Calculated properties

G0W0@ωB97X-D3(BJ)//ωB97X-D3(BJ) gives gaseous Co(SiH3)(CO)2 (name: dicarbonyl(silyl)cobalt) (remark: not checked against measurements; a ground state's spin is unsure) a binding energy of occupied level 7 (counted from the highest, with levels of like energy grouped) of 10.5 eV, a binding energy of occupied level 8 (counted from the highest, with levels of like energy grouped) of 10.8 eV, a binding energy of occupied level 9 (counted from the highest, with levels of like energy grouped) of 10.9 eV, a binding energy of occupied level 10 (counted from the highest, with levels of like energy grouped) of 10.9 eV, a binding energy of occupied level 11 (counted from the highest, with levels of like energy grouped) of 11.2 eV and a binding energy of occupied level 12 (counted from the highest, with levels of like energy grouped) of 11.3 eV. G0W0@ωB97X-D3(BJ)//ωB97X-D3(BJ) predicts that gaseous c-C4F7 (name: heptafluorocyclobutyl radical) (remark: not checked against measurements) has a binding energy of occupied level 7 (counted from the highest, with levels of like energy grouped) of 16.8 eV, a binding energy of occupied level 8 (counted from the highest, with levels of like energy grouped) of 17.3 eV, a binding energy of occupied level 9 (counted from the highest, with levels of like energy grouped) of 17.9 eV, a binding energy of occupied level 10 (counted from the highest, with levels of like energy grouped) of 18.8 eV, a binding energy of occupied level 11 (counted from the highest, with levels of like energy grouped) of 19.7 eV and a binding energy of occupied level 12 (counted from the highest, with levels of like energy grouped) of 19.8 eV.